Calculated properties

According to ωB97X-D3(BJ), gaseous MoO2(acac)⁺ (singlet, cation of: (acetylacetonato)dioxomolybdenum) has a smallest molybdenum–oxygen internuclear separation (central atom to ligand) of 1.646 angstrom, a longest Mo–O distance from the central atom to a ligand of 1.936 angstrom, a smallest O–Mo–O bond angle of 91 degrees and a largest angle subtended at Mo by two O atoms of 116 degrees.